At the LDA level, Cs4Mg2SnSi [Amm2] (remark: doubtful: the gap is so narrow that the bands may be inverted) shows a hole conductivity effective mass (directional harmonic mean) of 0.681 mₑ. At the r2SCAN level, YSc4InN6 [P-3m1] shows a hole conductivity effective mass (directional harmonic mean) of 0.409 mₑ, a G<sub>VRH</sub> of 136.7 GPa, a polycrystalline Young's modulus (Hill) of 333.5 GPa, an elastic constant C<sub>11</sub> of 397.1 GPa and an elastic constant C<sub>12</sub> of 106.3 GPa.